When orthorhombic Cs2Ag2GeS4 (space group #70) is calculated with r2SCAN+rVV10, the effective hole mass along the crystallographic c axis is 0.81 m₀, the hole eff. mass (b direction) is 2.5 m₀ and the effective mass of holes in the a direction is 5.8 m₀.
When monoclinic Y2I2Cl (space group #12) is calculated with r2SCAN+rVV10, the hole eff. mass (b direction) is 7.2 m₀, the effective mass of holes in the a direction is 9.5 m₀ and the out-of-plane hole effective mass (⊥ ab) is 30 m₀.
We ran r2SCAN meta-GGA on monoclinic CsCm2Ti2NbO10 (space group #8) and found that its hole eff. mass (b direction) is 2.7 m₀ and its effective mass of holes in the a direction is 2.7 m₀.
When rhombohedral SrAm2(PO4)2 (space group #166) is calculated with r2SCAN meta-GGA, the basal-plane hole effective mass is 20 m₀.
When tetragonal Ac3Ta2O2N5 (space group #139) is calculated with r2SCAN meta-GGA, the basal-plane hole effective mass is 0.70 m₀.
We ran r2SCAN+U on monoclinic SrCoP2O7 (space group #14) and found that its effective hole mass along a direction 17° from the a axis is 13 m₀ and its mh* (17° from c*) is 39 m₀.
We ran r2SCAN+U on monoclinic Na3Ni(AsO4)(CO3) (space group #11) and found that its hole effective mass at 24 degrees from the direction perpendicular to the bc plane is 8.5 m₀ and its hole effective mass at 5° from [10−1] is 26 m₀.
When monoclinic Ca2Ag2IrO6 (space group #12) is calculated with r2SCAN meta-GGA, the hole effective mass at 17° from [101] is 2.2 m₀, the hole eff. mass (b direction) is 3.1 m₀ and the hole effective mass at 12° from [10−1] is 3.7 m₀.
When orthorhombic CsCaScF6 (space group #74) is calculated with r2SCAN meta-GGA, the hole eff. mass (b direction) is 5.8 m₀.
We ran r2SCAN meta-GGA on monoclinic LiCa3Si2N5 (space group #15) and found that its hole effective mass at 19° from [101] is 0.98 m₀, its hole effective mass at 18° from [10−1] is 1.4 m₀ and its hole eff. mass (b direction) is 13 m₀.
We ran r2SCAN+U+rVV10 on V3SBr4Cl3 (space group Cm) and found that its effective hole mass along the crystallographic c axis is 4.1 m₀, its hole eff. mass (b direction) is 11 m₀ and its hole effective mass perpendicular to the bc plane is 33 m₀.
When TlAgIrF6 (space group C2) is calculated with r2SCAN meta-GGA, the hole effective mass at 20° from [10−1] is 4.9 m₀, the hole eff. mass (b direction) is 7.5 m₀ and the mh* (20° from c*) is 9.5 m₀.